First-principles data

| Crystal | Case | Theory | Remark | Result |
|---|---|---|---|---|
| clean Ir(111) | C atom (in C2H5; bonded to 2 H and C, and to Ir of the surface; one of 2 alike) of reacted GaEt3 (split into C2H5Ga (on Ir) and 2 × C2H5 (on Ir)), coverage 0.98 per nm² | r2SCAN+rVV10 | other products may be lower | bond length C-H 1.09 Å; bond length C-C 1.51 Å; bond length C-Ir (to the surface) 2.12 Å; height above the adsorbate-free surface's top heavy atom 2.3 Å |
| bare 4H-SiC(11-20) | C atom (in C5H7O2; bonded to 3 H and C; one of 2 alike) of reacted acetylacetone (enol) (split into C5H7O2 (on C and Si) and H (on C)), coverage 0.93 per nm² | r2SCAN+rVV10 | other products may be lower | bond length C-H 1.09 Å; bond length C-C 1.51 Å; height above the adsorbate-free surface's top heavy atom 3.2 Å |
| α-cristobalite SiO₂(101) surface with 4.9 single silanol groups per nm² | C atom (in C10H28GeO2SbSi2; bonded to 3 H and C; one of 2 alike) of the adsorbed product of the step O-Ge(OEt)3* + Sb(SiMe3)3 → O-Ge(OEt)2(Sb(SiMe3)2)* + SiMe3(OEt) (earlier: Ge(OEt)4 binds at O-H and loses OEt as EtOH), coverage 0.61 per nm² | r2SCAN+rVV10 | the product may have lower forms | bond length C-H 1.09 Å; bond length C-C 1.51 Å; height above the adsorbate-free surface's top heavy atom 1.8 Å |
| AlN(10-10) with one OH adsorbed at each top-layer Al site and one H at each top-layer N site | C atom (in C2H6In; bonded to 3 H and In; one of 2 alike) of the adsorbed product of the step O-H* + InMe3 → O-InMe2* + CH4, coverage 1.08 per nm² | r2SCAN+rVV10 | the surface is metastable, as it has a lower form; the product may have lower forms | bond length C-H 1.09 Å; bond length C-In 2.16 Å; height above the adsorbate-free surface's top heavy atom 2.1 Å |
| clean Ag(111) | C atom (in C2H5; bonded to 2 H and C, and to Ag of the surface) of the adsorbed product of the step ZnEt2 → ZnEt* + Et*, coverage 0.87 per nm² | r2SCAN+rVV10 | the product may have lower forms | bond length C-H 1.09 Å; bond length C-C 1.52 Å; bond length C-Ag (to the surface) 2.21 Å; height above the adsorbate-free surface's top heavy atom 2.3 Å |
| bare diamond(100), with symmetric dimers (2×1) | C atom (in C5H7O2; bonded to H and 2 C, and to C of the surface) of reacted acetylacetone (enol) (split into C5H7O2 (on C) and H (on C)), coverage 0.99 per nm² | r2SCAN+rVV10 | other products may be lower | bond length C-H 1.09 Å; shortest bond length C-C 1.54 Å; longest bond length C-C 1.57 Å; bond length C-C (to the surface) 1.51 Å; height above the adsorbate-free surface's top heavy atom 1.5 Å |
| bare Al(111) | C atom (in C4H10AlO; bonded to 3 H and Al) of the adsorbed product of the step AlMe2(OiPr) → AlMe(OiPr)* + Me*, coverage 0.91 per nm² | r2SCAN+rVV10 | the product may have lower forms | bond length C-H 1.09 Å; bond length C-Al 1.95 Å; height above the adsorbate-free surface's top heavy atom 3.9 Å |
| β-Si3N4(0001) with 6.0 F and 6.0 NH per nm² | C atom (bonded to 3 H and C; one of 2 alike) of intact adsorbed AlMe2(OiPr), coverage 0.67 per nm² | r2SCAN+rVV10 | at best metastable, as a reacted form is lower | bond length C-H 1.09 Å; bond length C-C 1.52 Å; height above the adsorbate-free surface's top heavy atom 3.1 Å |
| Si0.5Ge0.5(100)-(2×1), with one Cl on each dimer atom | C atom (in C2H5; bonded to 2 H and C, and to Ge of the surface) of reacted GaEt3 (split into C4H10ClGa (with Cl from the slab, on Cl) and C2H5 (on Ge)), coverage 0.82 per nm² | r2SCAN+rVV10 | one random arrangement of the alloy; other products may be lower | bond length C-H 1.09 Å; bond length C-C 1.52 Å; bond length C-Ge (to the surface) 1.98 Å; height above the adsorbate-free surface's top heavy atom 0.0 Å |
| hydroxylated monoclinic (-111) HfO₂ with surface densities of 2.3 × 10¹⁴ cm⁻² terminal OH, 2.3 × 10¹⁴ cm⁻² bridging OH and 2.3 × 10¹⁴ cm⁻² H₂O | C atom (in C5H7O2; bonded to 3 H and C; C-C 1.50 Å) of reacted acetylacetone (enol) (split into C5H7O2 (on Hf) and H (on O)), coverage 0.76 per nm² | r2SCAN+rVV10 | other products may be lower | bond length C-H 1.09 Å; height above the adsorbate-free surface's top heavy atom 3.6 Å |
| hydroxylated (001) face of anatase-phase TiO₂ bearing 4.7 terminal OH groups per square nanometer | C atom (in C5H9N2, which has no bond to the surface; bonded to 3 H and N; one of 2 alike) of reacted 1,3-dimethylimidazol-2-ylidene (turned into C5H9N2 (with H from the slab, with no bond to the surface)), coverage 0.78 per nm² | r2SCAN+rVV10 | the real surface's full reconstruction is left out; other products may be lower | bond length C-H 1.09 Å; bond length C-N 1.46 Å; height above the adsorbate-free surface's top heavy atom 1.9 Å |
| bare W(110) | C atom (bonded to H and 2 C, and to 2 W of the surface) of intact adsorbed benzaldehyde, coverage 0.88 per nm² | r2SCAN+rVV10 | - | bond length C-H 1.11 Å; bond length C-C 1.47 Å; shortest bond length C-W (to the surface) 2.49 Å; longest bond length C-W (to the surface) 2.58 Å; height above the adsorbate-free surface's top heavy atom 2.0 Å |
| hydroxylated α-Al2O3(0001), with 15.3 bridging OH per nm² | C atom (in a molecule with no bond to the surface; bonded to 2 H, O and C; one of 4 alike) of intact adsorbed Si(OEt)4, coverage 0.73 per nm² | r2SCAN+rVV10 | - | bond length C-H 1.09 Å; bond length C-O 1.45 Å; bond length C-C 1.51 Å; height above the adsorbate-free surface's top heavy atom 3.0 Å |
| hydroxylated wurtzite ZnO(0001), with 5.6 bridging OH per nm² | C atom (bonded to H, N and C; one of 2 alike) of intact adsorbed pyridine, coverage 0.92 per nm² | r2SCAN+rVV10 | the slab has an unscreened polarization field; a bond of the surface opens | bond length C-H 1.09 Å; bond length C-N 1.34 Å; bond length C-C 1.39 Å; height above the adsorbate-free surface's top heavy atom 1.4 Å |
| clean Pt(111) | C atom (bonded to H and 2 O) of intact adsorbed HCOOH, coverage 0.94 per nm² | r2SCAN+rVV10 | - | bond length C-H 1.09 Å; shortest bond length C-O 1.23 Å; longest bond length C-O 1.30 Å; height above the adsorbate-free surface's top heavy atom 3.1 Å |
| hydroxylated MgO(111), with 13.1 bridging OH per nm² | C atom (in C5H5MgO3; bonded to H, 2 C and Mg) of the adsorbed product of the step O-Mg(C5H5)* + O3 → O-Mg(C5H5O3)* (earlier: MgCp2 binds at O-H and loses Cp as CpH), coverage 1.09 per nm² | r2SCAN+rVV10 | the product may have lower forms | bond length C-H 1.09 Å; shortest bond length C-C 1.46 Å; longest bond length C-C 1.52 Å; bond length C-Mg 2.19 Å; height above the adsorbate-free surface's top heavy atom 3.3 Å |
| pristine GaN(10-10) | C atom (bonded to 3 H and Pt; C-Pt 2.04 Å; one of 2 alike) of intact adsorbed Pt(MeCp)Me3, coverage 1.01 per nm² | r2SCAN+rVV10 | partly dissociated, with a bond stretched by over 18%; at best metastable, as a reacted form is lower | bond length C-H 1.09 Å; height above the adsorbate-free surface's top heavy atom 3.5 Å |
| clean Mo(110) | C atom (bonded to H and 2 C, and to Mo of the surface; one of 2 alike) of intact adsorbed Ru(EtCp)2, coverage 0.89 per nm² | r2SCAN+rVV10 | partly dissociated, with a bond stretched by over 18% | bond length C-H 1.09 Å; shortest bond length C-C 1.44 Å; longest bond length C-C 1.51 Å; bond length C-Mo (to the surface) 2.29 Å; height above the adsorbate-free surface's top heavy atom 2.3 Å |
| hydroxylated β-Ga2O3(010), with 5.8 terminal OH and 5.8 bridging OH per nm² | C atom (in C4H10GaO; bonded to 2 H, O and C) of the adsorbed product of the step O-GaEt2* + N2O → O-GaEt(OEt)* + N2 (earlier: GaEt3 binds at O-H and loses Et as C2H6), coverage 0.73 per nm² | r2SCAN+rVV10 | the product may have lower forms | bond length C-H 1.09 Å; bond length C-O 1.45 Å; bond length C-C 1.51 Å; height above the adsorbate-free surface's top heavy atom 0.9 Å |